DFT results

According to DFT-r2SCAN, the Nb1 W9 (1 1 1) surface (#123) has a work function Φ of 4.52 eV.
At the DFT-r2SCAN level, the (110) surface of Pd3P (Pnma) shows a work function Φ of 5.00 eV.
At the DFT-r2SCAN level, the B4 Ta1 Zr1 (10-13) surface (#191) shows a work function Φ of 4.06 eV.
According to DFT (LDA), the (041) surface of PaNi2OsBe2 (Cmmm) (no spin) has a work function Φ of 4.53 eV.
According to DFT-r2SCAN, the (110) surface of Hf3ZnN (Pm-3m) has a work function Φ of 2.97 eV.
At the DFT-r2SCAN level, the (110) surface of Ti5Ga2N (I4/mmm) shows a work function Φ of 4.14 eV.
At the DFT-r2SCAN level, the B6 Ta1 W2 (10-17) surface (#166) shows a work function Φ of 4.70 eV.
At the DFT (LDA) level, the B2 Co1 Ho1 Ni2 (2 2 1) surface (#65) (non-spin-polarized) shows a work function Φ of 4.20 eV.
According to DFT-r2SCAN, the (101) surface of Ta5B6 (Cmmm) has a work function Φ of 4.34 eV.
At the DFT-r2SCAN level, the Er2 Ir1 Ru1 (3 3 1) surface (#225) shows a work function Φ of 3.59 eV.
At the DFT-r2SCAN level, the C2 Ta2 Zr1 (01-18) surface (#166) shows a work function Φ of 3.53 eV.
According to DFT-r2SCAN, the (101) surface of TaW4 (C2/m) has a work function Φ of 4.36 eV.
According to DFT-r2SCAN, the P1 Zr3 (0 1 1) surface (#62) has a work function Φ of 3.20 eV.
At the DFT-r2SCAN level, the P1 Sc3 (1 2 1) surface (#62) shows a work function Φ of 2.88 eV.
According to DFT-r2SCAN, the (081) surface of V5B6 (Cmmm) has a work function Φ of 4.74 eV.
At the DFT-r2SCAN level, the (10-10) surface of Zr2Te (P-62m) shows a work function Φ of 3.66 eV.
At the DFT-PBEsol level, the (221) surface of ErIr2Pt (P4/mmm) shows a work function Φ of 4.58 eV.
According to DFT-r2SCAN, the Co1 Fe4 Mn1 Rh2 (1 1 4) surface (#129) has a work function Φ of 4.63 eV.
According to DFT-r2SCAN, the Er1 Ir1 Os1 (2 1 1) surface (#74) has a work function Φ of 4.09 eV.
At the DFT-r2SCAN level, the (100) surface of Hf3P (I-4) shows a work function Φ of 3.45 eV.
According to r2SCAN+rVV10, the In1 Te1 (3 1 1) surface (#225) has a work function Φ of 4.48 eV.
At the DFT-r2SCAN level, the Co3 Ni1 (0 0 1) surface (#51) shows a work function Φ of 4.78 eV.
At the DFT-r2SCAN level, the Ni2 Ta3 Th1 (20-21) surface (#191) (non-spin-polarized) shows a work function Φ of 3.78 eV.
According to DFT-r2SCAN, the Te1 Zr8 (11-20) surface (#187) has a work function Φ of 3.96 eV.